First-principles data

Formula & Symmetry & Functional & Remark & Net magnetic moment [μB per atom] \\
\hline
TaNiIn & F$\bar{4}$3m & r2SCAN & - & 0.0 \\
Co$_{2}$PdPt & P4/mmm & r2SCAN & - & 1.2 \\
CoMn$_{3}$MoN$_{5}$ & Pnma & r2SCAN & - & 0.0 \\
thortveitite-type scandium pyrogermanate & C2/m & r2SCAN & - & 0.0 \\
In$_{4}$GaTe$_{5}$ & Cmcm & r²SCAN+rVV10 & - & 0.0 \\
MgGa$_{2}$TeSe$_{3}$ & P1 & r²SCAN+rVV10 & - & 0.0 \\
Ni$_{2}$MnO$_{3}$ & Fm$\bar{3}$m & HSE06 & the magnetic order is undecided & 0.5 \\
HgMnTe3O12 & P2 & r2SCAN & - & 0.0 \\